First-principles data

| formula | symmetry | case | functional | remark | result |
|---|---|---|---|---|---|
| isolated neutral Be–I atom pair | - | head-on approach along the lowest potential curve found, at the stated c.m. energy | scalar-relativistic CCSD(T) | not checked against measurements | minimum internuclear distance at a collision energy of 1000 eV 0.3783 Å; minimum internuclear distance at a collision energy of 3000 eV 0.2352 Å |
| the gas-phase reaction Li(tfac) → Li + tfac | - | tfac: trifluoroacetylacetonato | ωB97M-V//PBE0-D3(BJ) | not checked against measurements | bond dissociation energy at 298 K (as an enthalpy) 505.2 kJ mol⁻¹; Gibbs free energy change of the reaction at 298 K and 1 bar 465 kJ mol⁻¹; Gibbs free energy change of the reaction at 500 K and 1 bar 437 kJ mol⁻¹; Gibbs free energy change of the reaction at 700 K and 1 bar 409 kJ mol⁻¹ |
| RuF₂* + H* -> RuF* + HF* step on the Ru/Si-terminated CsCl-type RuSi(110) slab | - | - | RPBE//rev-vdW-DF2 | this method puts whole depositions too far uphill | reaction energy with each species adsorbed separately -0.37 eV |
| Si | - | substitutional tin neighboring a nitrogen interstitial (Sn_{Si}–Nᵢ), charge +1, Cs symmetry, local vibrational mode: the 2nd highest of 3 | PBEsol at r2SCAN's lattice | the structure may be metastable in r2SCAN | ω_harm (64-site cell, 1 k-point) 785 1/cm |
| bare Ru(0001) | - | reaction HfCp(NMe2)3 → C11H22HfN3* + H* (by C-H scission; HfCp(NMe2)3 = (cyclopentadienyl)tris(dimethylamido)hafnium) at a full inhibitor layer of trichloro(propyl)silane (bound by Si(nPr)Cl3 → SiC3H7Cl* + 2 Cl*; 1.3 per nm²), 1.57 nm² cell | r2SCAN+rVV10 | the inhibitors move aside, over an unknown barrier | Bader partial charge on the reacting Ru atom in the transition-state structure 0.09 e; Bader partial charge on the reacting C atom in the transition-state structure -0.30 e; Bader partial charge on the reacting H atom in the transition-state structure -0.01 e |
| amorphous phase of In-Ga-Zn-O with 2:1:1 cation stoichiometry | - | In atom (bonded to 5 O; to 4 O without the defect; 3.53 Å from the defect) at an O vacancy holding one H (charge +1; as H on metal; the missing O was bonded to 3 In and 1 Zn; nearest metals Zn at 1.9 Å, In at 2.2 Å, In at 2.4 Å, In at 2.6 Å and In at 3.5 Å) | DFT-r2SCAN | not checked against measurements; a learned potential made the glass; without the cell's charged background, about 0.2 eV higher per unit of positive charge; with the core hole its sign may differ | initial-state indium 1s core-electron binding energy minus its mean value in the film without defects 0.05 eV; initial-state indium 1s core-electron binding energy minus that of the same atom without the defect 0.13 eV |
| gaseous ZnMe2(py) | - | name: dimethyl(pyridine)zinc | PBE0-D3(BJ)//ωB97X-D3(BJ) | not checked against measurements | IE_v 8.19 eV; adiabatic ionisation potential (AIP) 7.23 eV; adiabatic electron affinity EA_ad 0.44 eV; anion VDE 0.75 eV |
| amorphous In₂O₃ | - | O atom (neighbours In at 2.04 Å (which has 4 O), In at 2.08 Å (6 O), In at 2.15 Å (5 O); 2.31 Å from the defect) at an O vacancy (charge 0; the missing O was bonded to 4 In; nearest metals In at 1.8 Å, In at 2.0 Å, In at 2.6 Å, In at 3.0 Å and In at 3.7 Å), broadening width 1 eV, energies corrected to reproduce the experimental peak in ZnO | r2SCAN with a full core hole | not checked against measurements; a learned potential made the glass; it may ionize in a larger cell | O K-edge XAS peak cross-section (1st of 4 peaks) 0.84 Mb; O K-edge absorption cross section at the 2nd of 4 peaks 0.78 Mb; O K-edge XANES intensity at the top of peak 3 of 4 (as a cross section) 0.74 Mb; σ_abs at the 4th of 4 O K-edge maxima 0.62 Mb |
| a-SiO₂ (4.1 OH/nm²) | - | bis(ethylbenzene)molybdenum adsorbed, 1.45 nm² supercell, gas pressure 10 Pa | transition-state theory on rev-vdW-DF2//r2SCAN+rVV10 | not checked against measurements; one patch of a glass that a learned potential made; the slab has a lower form | log10(equilibrium coverage) of the molecularly adsorbed species at 250 °C, as a fraction of sites and with reactions neglected -5.4 |
| isolated neutral K–K diatomic system | - | lowest of the calculated electronic states | scalar-relativistic r2SCAN | - | ε_HOMO(R = 1.8 Å) -2.87 eV; ε_HOMO(R = 2 Å) -2.88 eV; ε_HOMO(R = 2.2 Å) -2.88 eV; ε_HOMO(R = 2.4 Å) -2.86 eV; ε_HOMO(R = 2.6 Å) -2.83 eV; ε_HOMO(R = 2.8 Å) -2.79 eV |
| adsorbate-free Si(001)-(2×1) with one C atom immediately below the reaction site | - | reaction AsH3(g) → AsH2* + H* (dissociative adsorption) at the two atoms of one dimer (bare Si and bare Si), periodic surface cell, 2.36 nm² | r2SCAN+rVV10 | this method missed its lab check on barriers | energy barrier measured from the adsorbed state 0.49 eV; relative energy of the transition state (zero = separated reactants) -0.33 eV; reverse barrier 2.34 eV |
| bare Au(111) | - | ordered monolayer of the phosphonic acid C18H39O3P (R-PO(OH)2 → RPO3H* + ½ H2, R = octadecyl), 3.43 molecules per nm², 1 per cell | rev-vdW-DF2 | without the herringbone reconstruction | number of gauche defects in the tails 0 per cell; mean number of adsorbate–substrate bonds 2 per molecule; average O(molecule)–Au(surface) bond distance 2.29 Å |
| GaCl₃(ads) on Si₀.₅Ge₀.₅(100)-(2×1)-H, with two H per dimer, one on each atom | - | coverage 0.82 per nm², reacted: its Ga on 1 Ge, 1 of its Cl on 1 Si, inserted into a surface bond, and in the surface 1 Ge-Si bond opened | rev-vdW-DF2//r2SCAN+rVV10 | not checked against measurements; one random arrangement of the alloy; counts from the monomer, though the vapour can be largely dimers; other products may be lower | reactive adsorption energy from the gas (negative if exothermic) -0.88 eV |
| single Mo adatom on Rh(111) covered by one pseudomorphic Ir layer | - | - | DFT-PBEsol | the added element's arrangement is assumed | minimum adatom–Ir distance at the TS of the lowest-barrier hop 2.28 Å; elevation above the unadsorbed surface's outermost atom at the activated state of the easiest hop 1.78 Å; Bader charge at the transition state for the most favourable hop 0.76 e; absolute Hirshfeld spin moment of the adatom at the saddle point of the easiest hop 0.00 μ_B |
| Ir₄MgBa₂Ge₄ | Cmcm | r2SCAN-relaxed structure, b < a < c | DFT-HSE06 | - | (ρ₀λ)_a, constant mean free path 25.5 ×10⁻¹⁶ Ω m²; ρ₀λ product along b (constant mean free path approximation) 165 ×10⁻¹⁶ Ω m²; ρ₀λ product along c (constant mean free path approximation) 23.9 ×10⁻¹⁶ Ω m²; product of bulk resistivity and electron mean free path ρ0λ (constant λ, conductivity averaged over directions) 34.4 ×10⁻¹⁶ Ω m² |
| monoclinic HfO2 | P21/c | F on O's site next to interstitial F, charge +1, spin 1/2, on the O site with 3 Hf at a mean 2.08 Å, about C1 symmetry, nucleus: O with 3 Hf at 2.07 to 2.16 Å and 1 O at 2.22 Å, 2.22 Å from the atom with the most spin | r2SCAN on HSE06 geometries | a lower, rearranged state exists; in a test radical the isotropic part was over 25% off the all-electron value | isotropic hyperfine interaction with the oxygen-17 nucleus -64.7 MHz; ¹⁷O axial hyperfine parameter b with A∥ = a + 2b -38.5 MHz |
| GaAs | - | tin atom occupying a gallium lattice site neighboring a hydrogen interstitial (Sn_{Ga}–Hᵢ), charge state 0, C_3v symmetry | DFT-r2SCAN | - | H–Sn bond length at the defect (64-site supercell, single k-point) 1.815 Å; total magnetic moment (spin contribution) 0 μ_B |
| Mo (110), bare | - | reaction MoOF4 → MoOF3* + F*, 1.12 nm² supercell, gas pressure 10 Pa | transition-state theory on rev-vdW-DF2//r2SCAN+rVV10 | this method missed its lab check on sticking probabilities; an upper limit; no saddle was found | log10 of the site-normalized net reaction rate in s⁻¹ at 150 °C, with competing channels neglected 4.3; log10 of the site-normalized net reaction rate in s⁻¹ at 250 °C, with competing channels neglected 4.2; log10 of the site-normalized net reaction rate in s⁻¹ at 350 °C, with competing channels neglected 4.2; log10 of the site-normalized net reaction rate in s⁻¹ at 450 °C, with competing channels neglected 4.2 |
| adsorbed N₂ on Al-terminated θ-CuAl₂(001) | - | - | optB88-vdW//rev-vdW-DF2 | the same calculation in rev-vdW-DF2 missed its lab check; the surface itself rearranges | adsorption energy, with more negative values meaning stronger binding -0.61 eV; formation energy (reference species: NH₃(g), H₂(g)) 0.93 eV |
| ferroelectric Pca21-phase Hf₀.₇₅Zr₀.₂₅O₂ with uncompensated V_O (3.12% of O sites) | - | σ = 0, single SQS configuration, Hf₂₄Zr₈O₆₂ | DFT-PBEsol | not checked against measurements | isotropic aggregate bulk modulus, (KV + KR)/2 209 GPa; Hill-averaged shear modulus 107 GPa |
| La–Ce co-doped polar o-phase ZrO₂ (Pca2_1) with La on 6.25% and Ce on 3.12% of cation sites, compensated by vacancies on 1.56% of O sites | - | σ = 0, Zr₂₉La₂CeO₆₃ SQS (one configuration), monodomain, direction 1 = longest axis, direction 3 = +P defined from the fluorite structure | DFT (LDA) | not checked against measurements | piezoelectric coefficient d33 -4.1 pm/V; piezoelectric coefficient d31 1.6 pm/V; piezoelectric coefficient d32 -3.5 pm/V; piezoelectric coefficient d15 -0.7 pm/V; piezoelectric coefficient d24 10.7 pm/V; substrate-clamped piezoelectric response d33,f along c -4.79 pm/V |
| reduced-density amorphous InGaZnO₄ (ρ = 4.75 g cm⁻³) | - | Zn atom (bonded to 4 O at 1.91 to 2.01 Å), quenched sample no. 7, free of defects | LAK on r2SCAN geometries | such values missed their lab check; a learned potential made the glass | C_Q(⁶⁷Zn) 16.0 MHz |
| the gas-phase oxidative addition RhCl(CO)2 + H2O → RhH(OH)Cl(CO)2 | - | - | ωB97M-V//ωB97X-D3(BJ) | this method missed its lab check on activation energies | activation enthalpy at 298 K relative to the separated reactants on the singlet surface 71.8 kJ mol⁻¹ |
| B2 adsorbed on Si-terminated C54-TiSi2(111) | - | - | rev-vdW-DF2 | this method missed its lab check | formation energy (reference species: BH₃(g), H₂(g)) -1.71 eV |
| alpha-GeTe | R3m, No. 160 | gadolinium replacing germanium | r2SCAN+rVV10 | - | Q_Bader(Gd), q = +1 1.70 e |
| bare, unpassivated (0001) surface of the α polymorph of Al₂O₃ | - | surface Al atom (bonded to 3 O, and to I of the adsorbate; 0.8 Å above the adsorbate-free surface's top heavy atom; one of 3 alike) beside reacted SiI4 (split into I3Si (on Al and O) and I (on Al)), coverage = 0.73/nm2 | r2SCAN+rVV10 | other products may be lower | length of the shortest aluminum–oxygen bond 1.71 Å; maximum bond distance r_max(Al–O) 1.88 Å; r(Al_surf–I_ads) 2.50 Å |
| tetragonal rutile SnO₂ | - | sulfur atom occupying an oxygen lattice site (S_{O}), charge 0, atom: Sn with 5 O at 1.94 to 2.12 Å and 1 S at 2.31 Å, 2.3 Å from the defect | HSE06 ΔSCF on r2SCAN geometries | such values missed their lab check, which had only other elements | Sn 3d core-level shift (CLS) referenced to the ideal bulk crystal -0.06 eV |
| amorphous ternary oxide containing indium and gallium in a mole ratio of 1 to 2 | - | O atom (neighbours Ga at 1.89 Å (which has 4 O), Ga at 2.02 Å (5 O), In at 2.14 Å (5 O), In at 2.57 Å (5 O), In at 2.60 Å (6 O); 2.68 Å from the defect) at an O vacancy holding one H (charge -1; as H on metal; the missing O was bonded to 4 In; nearest metals In at 2.0 Å, In at 2.1 Å, In at 2.2 Å, In at 2.8 Å and Ga at 3.3 Å) | DFT-r2SCAN | not checked against measurements; a learned potential made the glass; metals trap two of the electrons, and in HSE06 such forms are almost never as stable as charge +1; without the cell's charged background, about 0.2 eV higher per unit of positive charge; with the core hole its sign may differ | initial-state oxygen 1s core-electron binding energy minus its mean value in the film without defects -0.18 eV; initial-state oxygen 1s core-electron binding energy minus that of the same atom without the defect -0.52 eV |
| wurtzite AlN with an Y cation site fraction of 25% and every dopant column along c fully occupied | - | variable-cell relaxation to zero stress, Al₃₆Y₁₂N₄₈ supercell, single-domain state | r2SCAN+rVV10 | this method missed its lab check | piezoelectric coefficient d33 9.3 pm/V; piezoelectric coefficient d31 -4.0 pm/V; piezoelectric coefficient d15 -4.8 pm/V; substrate-clamped piezoelectric response d33,f along c 6.35 pm/V |
| N vacancy in a sandwich of amorphous Al₂O₃ between TiN(001) electrodes | - | 6-fold Ti-coordinated site in the electrode, 4.2 Å from interface 1, 8.6×10¹³ cm⁻² | DFT-HSE06 | one site in one model; only its sign was checked against measurements | electron barrier shift (positive for an increase in effective work function) 0.02 eV |
| Br/Cu(100) with 7.9 Br atoms nm⁻² adsorbed on the originally clean surface | - | 1.01 nm^2 surface supercell | r2SCAN+rVV10 | from a provisional projection | pre-modification mean ICOHP of the Cu-Cu back bonds that survive, at surface Cu that becomes bonded to 2 added Br -0.91 eV; final-state average ICOHP of the unbroken back bonds to Cu of surface Cu atoms having 2 added Br neighbours -0.83 eV |
| β-Ga₂O₃ | - | lithium atom occupying a gallium lattice site neighboring a hydrogen interstitial (Li_{Ga}–Hᵢ), charge -1, at a 4-fold site of Ga, Cs symmetry, atom: the defect's H, with 1 O as neighbours | DFT-r2SCAN | - | d(H···O) to the closest acceptor that O–H points towards 2.24 Å; O···O separation in the O–H···O contact with the nearest acceptor that the bond faces 3.04 Å; donor–hydrogen–acceptor angle for O–H and the nearest acceptor it faces (O) 140 ° |